Q: What does DFT (PBEsol) give for NiSi (Pmmn) (+2.4% biaxial strain in the (100) plane)?
A: The lowest optical-branch frequency at the BZ center (negative for an imaginary mode) is 168.2 cm⁻¹.

Q: What does MACE-MPA-0 (machine-learned potential) give for Pd₅Ge₂Si₃ (C2/m)?
A: The lowest optical-branch frequency at the BZ center (negative for an imaginary mode) is 37.27 cm⁻¹.

Q: What does SevenNet-0 (machine-learned potential) give for a sheet of WS2 (+1% biaxial strain in its plane)?
A: The lowest optical-branch frequency at the BZ center (negative for an imaginary mode) is 207.8 cm⁻¹.

Task: estimate the MACE-MPA-0+D3(BJ) (machine-learned potential) result for ScGaAl₂O₆ (R3).
Answer: lowest optical-branch frequency at the BZ center (negative for an imaginary mode) 193.2 cm⁻¹

Q: What does SevenNet-0 (machine-learned potential) give for Sc₂PbHfO₆ (P4/mmm)?
A: The lowest optical-branch frequency at the BZ center (negative for an imaginary mode) is -255.4 cm⁻¹.

Task: estimate the r2SCAN+D3(BJ) result for InAs (indium monoarsenide) (-2.4% equibiaxial strain in (001)).
Answer: lowest optical-branch frequency at the BZ center (negative for an imaginary mode) 218.4 cm⁻¹

Task: estimate the MACE-MPA-0 (machine-learned potential) result for Rb2Ca2AsSb (P4mm) (+0.5% biaxial strain in the (001) plane).
Answer: lowest optical-branch frequency at the BZ center (negative for an imaginary mode) 48.52 cm⁻¹

Task: estimate the GFN1-xTB (tight binding) result for PbGe₁₁ (P3m1).
Answer: lowest optical-branch frequency at the BZ center (negative for an imaginary mode) 23.95 cm⁻¹

Task: estimate the DFT (PBEsol) result for 2H-CuInO2 (P63/mmc) (+3% uniaxial strain along [0001], other dimensions held).
Answer: lowest optical-branch frequency at the BZ center (negative for an imaginary mode) 46.15 cm⁻¹

Q: What does DFT (PBE) give for WC-type molybdenum monocarbide?
A: The lowest optical-branch frequency at the BZ center (negative for an imaginary mode) is 521.5 cm⁻¹.

Q: What does Stillinger-Weber (force field) give for zinc-blende ZnS (F-43m) (-3.6% biaxial strain in the (001) plane, other dimensions held)?
A: The lowest optical-branch frequency at the BZ center (negative for an imaginary mode) is 503.3 cm⁻¹.

Task: estimate the PBE+D3(BJ) result for Ga₂SbBr (Cm).
Answer: lowest optical-branch frequency at the BZ center (negative for an imaginary mode) 25.95 cm⁻¹

Task: estimate the DFT (PBEsol) result for rutile manganous fluoride (+3.6% equibiaxial strain in (001)) (remark: not the ground state; doubtful).
Answer: lowest optical-branch frequency at the BZ center (negative for an imaginary mode) 67.97 cm⁻¹

Q: What does MACE-MPA-0 (machine-learned potential) give for hcp cobalt metal?
A: The lowest optical-branch frequency at the BZ center (negative for an imaginary mode) is 151.2 cm⁻¹.

Task: estimate the SevenNet-0 (machine-learned potential) result for La₂AlLuO₆ (Pm).
Answer: lowest optical-branch frequency at the BZ center (negative for an imaginary mode) 80.43 cm⁻¹

Task: estimate the DFT (PBE) result for TaW (Cmme).
Answer: lowest optical-branch frequency at the BZ center (negative for an imaginary mode) 89.66 cm⁻¹

Q: What does BLYP give for LiAg2Al (P4/mmm)?
A: The lowest optical-branch frequency at the BZ center (negative for an imaginary mode) is 73.97 cm⁻¹.

Q: What does r2SCAN+rVV10 give for Be3MgO4 (I-42m)?
A: The lowest optical-branch frequency at the BZ center (negative for an imaginary mode) is 352.3 cm⁻¹.

Task: estimate the PET-OMAD-S (machine-learned potential) result for ZrN (P63/mmc) (+1.6% biaxial strain in the (0001) plane).
Answer: lowest optical-branch frequency at the BZ center (negative for an imaginary mode) 165.9 cm⁻¹

Task: estimate the PET-OMat-S (machine-learned potential) result for Sn₅SeTe₄ (C2/m).
Answer: lowest optical-branch frequency at the BZ center (negative for an imaginary mode) -34.60 cm⁻¹

Task: estimate the MACE-MPA-0 (machine-learned potential) result for In₃Ag₅O₄ (Cm) (remark: doubtful: it relaxed to a cell whose proportions differ from the given one's by over 8%).
Answer: lowest optical-branch frequency at the BZ center (negative for an imaginary mode) -35.06 cm⁻¹

Task: estimate the SevenNet-l3i5 (machine-learned potential) result for L10 NiFe (P4/mmm).
Answer: lowest optical-branch frequency at the BZ center (negative for an imaginary mode) 186.7 cm⁻¹

Q: What does PET-OMAD-S (machine-learned potential) give for zincblende SnGe (+3% equibiaxial strain in (001))?
A: The lowest optical-branch frequency at the BZ center (negative for an imaginary mode) is 215.6 cm⁻¹.

Task: estimate the MACE-MPA-0 (machine-learned potential) result for ZnHgSeTe (P3m1).
Answer: lowest optical-branch frequency at the BZ center (negative for an imaginary mode) 30.86 cm⁻¹